{"formula": "Co2Pt", "sg": "Pnma", "case": "neutral Co vacancy (site 2 of 2), 24-atom cell, Co-rich", "xc": "r2SCAN+rVV10", "remark": "doubtful: it includes the strain energy of another functional's geometry", "formation enthalpy [eV]": 1.5}
{"formula": "ZrCu3", "sg": "C2/m", "case": "neutral B at an interstitial site, cell size N_atoms = 36", "xc": "r2SCAN meta-GGA", "electronic DOS in a window of about ±0.4 eV centered on the Fermi energy [states/eV per atom]": 0.754}
{"formula": "CrCuAl2", "sg": "P4/mmm", "xc": "DFT (PBEsol)", "electronic DOS in a window of about ±0.4 eV centered on the Fermi energy [states/eV per atom]": 0.543, "spin polarization near EF [%]": 6.74, "maximum local spin moment [μ_B]": 1.271}
{"formula": "ordered Cd0.625Zn0.375Se", "sg": "P3m1", "case": "neutral Se vacancy (site 3 of 8), cell size N_atoms = 48", "xc": "HSE06 hybrid DFT", "mean outward NN displacement Δr around the defect [Å]": 0.021, "largest displacement of a host atom [Å]": 0.835}